DFT results

[r2SCAN meta-GGA] SnHfSi2O8 (space group Imm2), at 5 GPa: electron band mass = 0.37 m_0
[AM05] barium zirconium lead oxide Ba2ZrPbO6 (space group P4/mmm), +2.4% biaxial strain in the (001) plane (remark: doubtful: the gap is so narrow that the bands may be inverted): electron band mass = 0.18 m_0
[DFT (PBE)] Mg2Cd3SeTe4 (space group Cm), +3% uniaxial strain along [010], other dimensions held: electron band mass = 0.11 m_0
[TPSS] SnGe2Si2 (space group Cm) (remark: doubtful: the gap is so narrow that the bands may be inverted): electron band mass = 0.20 m_0
[DFT (PBEsol)] BaSrZr2O6 (space group Amm2), +1% uniaxial strain along [001], other dimensions held: electron band mass = 0.54 m_0
[AM05] sodium copper rhenium oxide NaCuRe2O8 (space group I-4) (remark: doubtful): electron band mass = 4.07 m_0
[DFT-LDA] CdS (space group P63mc), on the lattice of CdSe: electron band mass = 0.08 m_0; vs experiment: unstrained CdS (P63mc): electron mass = 0.2 m_e (300 K)
[DFT (PBEsol)] In8P7As (space group Fmm2): electron band mass = 0.04 m_0
[r2SCAN meta-GGA] t-zirconia: electron band mass = 0.83 m_0
[PBE+D3(BJ)] zinc-blende aluminum phosphide (space group F-43m): electron band mass = 0.32 m_0
[DFT (PBEsol)] barium strontium titanium oxide Ba2SrTi3O9 (space group P4mm), +2.4% biaxial strain in the (001) plane: electron band mass = 0.59 m_0
[DFT (PBEsol)] 3R-CuRhO2, +2.25% shear strain between [0001] and [1-100] (remark: doubtful): electron band mass = 0.52 m_0